Calculated properties

HISS run on C_Si substitutional defect near the nitrided SiO₂/4H-SiC(112̄0) interface, site coordinated to 4 C in the 4H-SiC layer, at a distance of 3.7 Å from interface 1 (remark: one site in one model; the same calculation in HSE06 missed its lab check) finished: Fermi level above the 4H-SiC VBM at which charge states +1 and 0 have equal formation energy = 0.47 eV, Fermi level above the 4H-SiC VBM at which charge states 0 and -1 have equal formation energy = 3.45 eV